First-principles data

[PBEsol] Hf₀.₅Zr₀.₅O₂ (polar orthorhombic, Pca2_1) co-doped with Y on 6.25% and Ti on 3.12% of cation sites, with charge-compensating vacancies on 1.56% of the O sublattice, unstressed, one Zr₁₅Hf₁₄Y₂TiO₆₃ special quasi-random structure, single-domain, long axis labelled 1, positive 3 along the polarization relative to the fluorite parent phase (remark: not checked against measurements): piezo coefficient d33 = -1.7 pm/V, piezo coefficient d31 = -2.4 pm/V, piezo coefficient d32 = -2.3 pm/V, piezo coefficient d15 = -2.1 pm/V, piezo coefficient d24 = 9.9 pm/V, d33,f with in-plane substrate clamping, along c = -3.22 pm/V
[r2SCAN] monoclinic HfO2 [P21/c], interstitial Cr, in the lowest form on its migration path (remark: a rival form or path lies close; not checked against measurements): relaxation volume in charge state +3 with the Fermi level at the valence band maximum = 6.5 Å^3, relaxation volume (charge state +3, electron reservoir at the CBM) = 9.1 Å^3
[HSE06 on r2SCAN geometries] F-43m GaAs host with selenium incorporated at 3.7% of the arsenic lattice positions (8.1×10²⁰ cm⁻³), regularly spaced neutral dopants, constrained to the pristine r2SCAN cell, no SO coupling (remark: this method missed its lab check; the sampled k-points may miss some valleys): blue shift of the absorption edge of the undoped host at the same electron concentration in jellium = 0.783 eV, m*_opt (undoped host + jellium, same electron concentration) = 0.202 m_e, unscreened plasma frequency of the undoped host with the same number of electrons in a jellium background = 2.36 eV
[ωB97M-V/SMD//B3LYP-D4] aqueous cleavage of the In-O bond of In(OH)2(H2O)-OGa(OH)2(H2O) (a cluster model of an oxide of In, Ga, Zn or Sn, such as IGZO or ITO) by HCl, with 3 extra waters treated explicitly, 1 mol L⁻¹ preassembled etchant, metal first coordinates the incoming group (remark: this method missed its lab check; the change with temperature is unreliable; the metal has fewer neighbors than in many solids, so may react far more easily than its film; the metal may hold too few waters; ωB97M-V's barriers on metals are below measured ones; forms with a further bridge, which can be much lower, were left out): overall free-energy barrier ΔG‡ (80 °C, largest climb from the reactants or any earlier minimum) = 39.7 kJ/mol, log10(k_Eyring/s⁻¹) per bond at 80 °C with 1 mol/L pre-associated etchant = 7.0
[r2SCAN ΔSCF] Ga-Zn-O in the amorphous phase (Ga:Zn at. ratio 1:5), Ga atom (with a share of the trapped electrons; neighbours O at 1.81, 1.87 and 1.90 Å; nearest metal Zn at 2.40 Å; 4.15 Å from the defect) at interstitial H (charge -1; as a hydroxyl; nearest metals Zn at 2.2 Å, Ga at 2.3 Å, Zn at 2.5 Å, Zn at 2.6 Å and Zn at 2.7 Å) (remark: not checked against measurements; a learned potential made the glass; metals trap two of the electrons, and in HSE06 such forms are almost never as stable as charge +1; includes a lasting rearrangement of the glass; without the cell's charged background, about 0.2 eV higher per unit of positive charge): Ga 2p XPS binding energy shift vs. the mean over Ga atoms in the defect-free film = -1.02 eV
[RPBE//r2SCAN+rVV10] LaF3(0001), reaction La(hfac)3* → La vacancy + La(hfac)3(g) at a top La atom (originally bonded to 9 F), 1.33 nm² cell (remark: not checked against measurements; a state may be metastable; crowded by its periodic images): energy change on desorption of the etch product = -2.15 eV
[PBE0-D3(BJ) on r2SCAN+rVV10 geometries] hydrogenated amorphous silicon nitride (SiN:H) with 20% H (modelled as Si44N62H26), reaction Si-N + H2S → Si-SH + H-N of one molecule with one Si-N bond, at one 1.75 Å bond picked as typical, with the attacked Si bonded to 4 N, and the leaving N to 3 Si at angles of 112° and 124° to the bond (remark: the glass is a bond-switching model; the attacked bond doesn't fully break): calculated zone-centre energy gap of the cell at the reaction's saddle point = 4.78 eV, calculated cell bandgap at the Γ point after the reaction = 4.48 eV
[RPBE ΔSCF on r2SCAN+rVV10 geometries] O/TiN(111) (1 ML in bulk-continuation N sites, 1/3 of the O present as OH), surface Ti atom (bonded to 3 O, and to 2 O of the adsorbate; 0.8 Å above the adsorbate-free surface's top heavy atom) beside intact adsorbed O2, coverage 1.08 × 10¹⁴ cm⁻² (remark: its lab check passed, but had no case like this; an idealized termination; at best metastable, as a reacted form is lower; a bond of the surface opens): Ti 2p3/2 core-level shift with respect to the substrate line = 1.17 eV
[r2SCAN] a Ga dangling bond (backed by three N) near the interface of Al2O3 on Al0.25Ga0.75N(0001), 0.9 Å into the Al0.25Ga0.75N from interface 1, the Ga face, (0001), of Al0.25Ga0.75N against Al2O3, total charge 0, reaction: Ga• + HCl → Ga-Cl + H (remark: one path at one site in one model; the released atom ends up bonded, not free; not checked against measurements): initial-state energy on the reaction path, measured from the bare neutral dangling bond and isolated HCl = 2.07 eV, TS energy referenced to the separated reactants, neutral dangling bond and gas-phase HCl = 2.12 eV, final-state energy relative to the isolated neutral dangling bond and gas-phase HCl = 1.50 eV, total-energy change from separated reactants to separated products = 1.51 eV
[ωB97M-V//ωB97X-D3(BJ)] TaOCl⁺ → TaO⁺ + Cl (gas phase) (remark: not checked against measurements): dissociation energy D_0 = 4.41 eV
[PBEsol] wurtzite Al₀.₆₇Sc₀.₃₃N with 16.7% Lu on the cation sublattice, 0 GPa, Al₂₄Sc₁₆Lu₈N₄₈ quasirandom supercell, single configuration, one polar domain (remark: the same calculation in r2SCAN+rVV10 missed its lab check): piezo coefficient d33 = 86.4 pm/V, piezo coefficient d31 = -30.0 pm/V, piezo coefficient d15 = -1.7 pm/V, d33,f with in-plane substrate clamping, along c = 26.17 pm/V
[harmonic transition-state theory on rev-vdW-DF2] reaction TiCl₄* + AlH₂* → AlH₂Cl* + TiCl₃* on the Al-terminated Al₃Ti(110) surface (remark: this method missed its lab check on barriers): log10 of the forward rate constant in site⁻¹ s⁻¹ at 200 °C and unit coverages = 9.0, log10 of the forward rate constant in site⁻¹ s⁻¹ at 300 °C and unit coverages = 9.7, log10 of the forward rate constant in site⁻¹ s⁻¹ at 400 °C and unit coverages = 10.2, log10 kb (s⁻¹ per site, unit coverages) at 300 °C = 10.2